{"formula": "BiYO4", "sg": "P2/c, no. 13", "xc": "r2SCAN", "splitting of the top two valence bands [eV]": 0.19}